- BVO4 [I-4, no. 82], uniaxial [110] strain of +1.6%: PBEsol mean electron effective mass 2.52 m_e
- La4LuSc3O12 [P-1, no. 2], [001] axis strained by +2%, remaining dimensions unchanged: r²SCAN mean electron effective mass 1.51 m_e
- Ba2ZrPbO6 [P4/mmm, no. 123]: GLLB-SC mean electron effective mass 0.27 m_e
- Cd2SnMgO4 [P4mm, no. 99]: PBE (remark: doubtful: the gap is so narrow that the bands may be inverted) mean electron effective mass 0.24 m_e
- zirconium titanate (ZrTiO4) [Pc, no. 7]: r²SCAN (remark: doubtful) mean electron effective mass 1.94 m_e
- WMoS2Se2 [P-6m2, no. 187]: LDA mean electron effective mass 0.63 m_e
- LaScNb2O8 [I-4]: AM05 (remark: doubtful) mean electron effective mass 5.09 m_e
- Cs4HfSnCl12 [R-3m, no. 166]: LDA mean electron effective mass 0.69 m_e
- ZnAl2HfO6 [P-3m1]: optB88-vdW mean electron effective mass 1.59 m_e
- Cs3Rb2Cl5 [P4/mmm, no. 123]: PBEsol mean electron effective mass 0.36 m_e
- Si2As3PO14 [P1, no. 1]: PBE mean electron effective mass 0.51 m_e
- LaZrNO2 [Pmma], at 10 GPa: r²SCAN mean electron effective mass 0.53 m_e